First-principles data

Compound, Symmetry, Theory, Result
KTbCr2O8, P212121, r2SCAN, EFG tensor eigenvalue V_zz for K 1.78 ×10²¹ V/m²; EFG asymmetry (K) 0.53; absolute value of eQV_zz/h at the potassium nucleus 2.60 MHz; position of the highest-frequency peak in the potassium NQR spectrum 1.36 MHz
α-AgGaO2, R-3m, r2SCAN, EFG tensor eigenvalue V_zz for O 2.62 ×10²¹ V/m²; EFG asymmetry (O) 0.00; absolute value of eQV_zz/h at the oxygen nucleus 1.62 MHz; position of the highest-frequency peak in the oxygen NQR spectrum 0.487 MHz
MnSn2S4, Cmmm, r2SCAN, EFG tensor eigenvalue V_zz for Mn 0.61 ×10²¹ V/m²; EFG asymmetry (Mn) 0.92; absolute value of eQV_zz/h at the manganese nucleus 4.87 MHz; position of the highest-frequency peak in the manganese NQR spectrum 1.30 MHz; EFG tensor eigenvalue V_zz for Sn -7.57 ×10²¹ V/m²; EFG asymmetry (Sn) 0.08
monoclinic SrPuO₄, "C2/m, #12", r²SCAN+U, EFG tensor eigenvalue V_zz for Sr -3.75 ×10²¹ V/m²; EFG asymmetry (Sr) 0.49; absolute value of eQV_zz/h at the strontium nucleus 27.7 MHz; position of the highest-frequency peak in the strontium NQR spectrum 4.52 MHz
Zr2PdGa8, P4/mmm, r2SCAN, EFG tensor eigenvalue V_zz for Zr -2.43 ×10²¹ V/m²; EFG asymmetry (Zr) 0.00; absolute value of eQV_zz/h at the zirconium nucleus 10.3 MHz; position of the highest-frequency peak in the zirconium NQR spectrum 3.10 MHz; EFG tensor eigenvalue V_zz for Pd 2.24 ×10²¹ V/m²; EFG asymmetry (Pd) 0.00
triclinic C₁₀H₂₂PPt, "P1̄, #2", r²SCAN+rVV10, EFG tensor eigenvalue V_zz for P 3.51 ×10²¹ V/m²; EFG asymmetry (P) 0.12
hexagonal Na₃Sr₃AlP₄, "P6₃mc, #186", r²SCAN+rVV10, EFG tensor eigenvalue V_zz for Na 1.20 ×10²¹ V/m²; EFG asymmetry (Na) 0.76; absolute value of eQV_zz/h at the sodium nucleus 3.01 MHz; position of the highest-frequency peak in the sodium NQR spectrum 1.65 MHz; EFG tensor eigenvalue V_zz for Sr -3.66 ×10²¹ V/m²; EFG asymmetry (Sr) 0.72
trigonal CdZrCl₆, "P3̄1m, #162", r²SCAN+rVV10, EFG tensor eigenvalue V_zz for Cd -3.84 ×10²¹ V/m²; EFG asymmetry (Cd) 0.00; EFG tensor eigenvalue V_zz for Zr -1.16 ×10²¹ V/m²; EFG asymmetry (Zr) 0.00; absolute value of eQV_zz/h at the zirconium nucleus 4.93 MHz; position of the highest-frequency peak in the zirconium NQR spectrum 1.48 MHz
RbCeHgSe3, Cmcm, r²SCAN+rVV10, EFG tensor eigenvalue V_zz for Rb -0.43 ×10²¹ V/m²; EFG asymmetry (Rb) 0.71; absolute value of eQV_zz/h at the rubidium nucleus 1.40 MHz; position of the highest-frequency peak in the rubidium NQR spectrum 0.759 MHz
monoclinic Sc₂Co₃Si₅, "C2/c, #15", r2SCAN, EFG tensor eigenvalue V_zz for Sc -1.02 ×10²¹ V/m²; EFG asymmetry (Sc) 0.85; absolute value of eQV_zz/h at the scandium nucleus 5.45 MHz; position of the highest-frequency peak in the scandium NQR spectrum 1.08 MHz
Au2AlBi, R-3m, r2SCAN, EFG tensor eigenvalue V_zz for Al 4.21 ×10²¹ V/m²; EFG asymmetry (Al) 0.00; absolute value of eQV_zz/h at the aluminum nucleus 14.9 MHz; position of the highest-frequency peak in the aluminum NQR spectrum 4.48 MHz; EFG tensor eigenvalue V_zz for Bi 27.9 ×10²¹ V/m²; EFG asymmetry (Bi) 0.00
chalcopyrite InAlAs2, I-42d, r²SCAN+rVV10, EFG tensor eigenvalue V_zz for In 1.59 ×10²¹ V/m²; EFG asymmetry (In) 0.00; absolute value of eQV_zz/h at the indium nucleus 29.7 MHz; position of the highest-frequency peak in the indium NQR spectrum 4.94 MHz; EFG tensor eigenvalue V_zz for Al -0.28 ×10²¹ V/m²; EFG asymmetry (Al) 0.00
MgZnAl, P-62m, r2SCAN, EFG tensor eigenvalue V_zz for Mg -0.18 ×10²¹ V/m²; EFG asymmetry (Mg) 0.17; absolute value of eQV_zz/h at the magnesium nucleus 0.864 MHz; position of the highest-frequency peak in the magnesium NQR spectrum 0.258 MHz; EFG tensor eigenvalue V_zz for Al 0.42 ×10²¹ V/m²; EFG asymmetry (Al) 0.31
rhombohedral CaMg₂Pd₂Sn₂, "R3̄m, #166", r2SCAN, EFG tensor eigenvalue V_zz for Sn -2.32 ×10²¹ V/m²; EFG asymmetry (Sn) 0.00
rhombohedral Sr₂Cu₁₅Ga₂, "R3̄m, #166", r2SCAN, EFG tensor eigenvalue V_zz for Sr 2.57 ×10²¹ V/m²; EFG asymmetry (Sr) 0.00; absolute value of eQV_zz/h at the strontium nucleus 18.9 MHz; position of the highest-frequency peak in the strontium NQR spectrum 3.15 MHz; EFG tensor eigenvalue V_zz for Ga -2.93 ×10²¹ V/m²; EFG asymmetry (Ga) 0.00
monoclinic Rb₃Pb₂PaSe₆, "C2/m, #12", r²SCAN+rVV10, EFG tensor eigenvalue V_zz for Pb -2.27 ×10²¹ V/m²; EFG asymmetry (Pb) 0.55; EFG tensor eigenvalue V_zz for Pa 8.30 ×10²¹ V/m²; EFG asymmetry (Pa) 0.13
cubic NdMgNi₄, "F4̄3m, #216", r2SCAN, EFG tensor eigenvalue V_zz for Nd 0.00 ×10²¹ V/m²; EFG tensor eigenvalue V_zz for Mg 0.00 ×10²¹ V/m²; EFG tensor eigenvalue V_zz for Ni -1.65 ×10²¹ V/m²; EFG asymmetry (Ni) 0.00; absolute value of eQV_zz/h at the nickel nucleus 6.46 MHz; position of the highest-frequency peak in the nickel NQR spectrum 3.23 MHz
monoclinic Cs₆Si₂OS₆, "P2₁/c, #14", r²SCAN+rVV10, EFG tensor eigenvalue V_zz for Si 0.83 ×10²¹ V/m²; EFG asymmetry (Si) 0.13; EFG tensor eigenvalue V_zz for O 9.97 ×10²¹ V/m²; EFG asymmetry (O) 0.09; absolute value of eQV_zz/h at the oxygen nucleus 6.17 MHz; position of the highest-frequency peak in the oxygen NQR spectrum 1.85 MHz
monoclinic ScP₂O₇, "P2₁, #4", r2SCAN, EFG tensor eigenvalue V_zz for Sc -1.14 ×10²¹ V/m²; EFG asymmetry (Sc) 0.90; absolute value of eQV_zz/h at the scandium nucleus 6.06 MHz; position of the highest-frequency peak in the scandium NQR spectrum 1.19 MHz
LaPd12Bi3, P4/mmm, r2SCAN, EFG tensor eigenvalue V_zz for La 1.48 ×10²¹ V/m²; EFG asymmetry (La) 0.00; absolute value of eQV_zz/h at the lanthanum nucleus 7.37 MHz; position of the highest-frequency peak in the lanthanum NQR spectrum 1.58 MHz
rhombohedral LaSc₂Pd₄Al, "R3̄m, #166", r2SCAN, EFG tensor eigenvalue V_zz for La -1.16 ×10²¹ V/m²; EFG asymmetry (La) 0.00; absolute value of eQV_zz/h at the lanthanum nucleus 5.79 MHz; position of the highest-frequency peak in the lanthanum NQR spectrum 1.24 MHz; EFG tensor eigenvalue V_zz for Sc 4.07 ×10²¹ V/m²; EFG asymmetry (Sc) 0.00
CsAgZn2Cl6, C2/c, r²SCAN+rVV10, EFG tensor eigenvalue V_zz for Zn 4.11 ×10²¹ V/m²; EFG asymmetry (Zn) 0.95; absolute value of eQV_zz/h at the zinc nucleus 12.1 MHz; position of the highest-frequency peak in the zinc NQR spectrum 3.23 MHz
tetragonal Rb₆Au₄F, "P4/mnc, #128", r2SCAN, EFG tensor eigenvalue V_zz for F -0.87 ×10²¹ V/m²; EFG asymmetry (F) 0.00
monoclinic CaY₂ZrAs₄, "P2/m, #10", r2SCAN, EFG tensor eigenvalue V_zz for Ca 0.29 ×10²¹ V/m²; EFG asymmetry (Ca) 0.47; absolute value of eQV_zz/h at the calcium nucleus 0.284 MHz; position of the highest-frequency peak in the calcium NQR spectrum 0.060 MHz; EFG tensor eigenvalue V_zz for Zr -3.18 ×10²¹ V/m²; EFG asymmetry (Zr) 0.29